formula & symmetry & theory & result \\
\hline
BiMg$_2$O$_2$(PO$_4$) & Cmcm, orthorhombic & r²SCAN+rVV10 & mass per unit volume 5.25 g/cm³; signed distance to the hull of all other phases (positive above) -2 meV per atom; cohesive energy 5.22 eV per atom \\
Mg$_3$MoO$_6$ & R3, rhombohedral & r²SCAN+rVV10 & shear modulus μ 82 GPa; elastic modulus 209 GPa \\
Al$_2$Se$_2$S & Imm2, orthorhombic & DFT (r2SCAN) & formation energy -1.08 eV per atom \\
Ag$_2$HgSiSeS$_3$ & Pc, monoclinic & DFT (r2SCAN) & formation energy -0.40 eV per atom \\